Simulation summary

* LaGaTe₂ (Pmc2₁): r²SCAN+rVV10 volume 30.5 Å³ per atom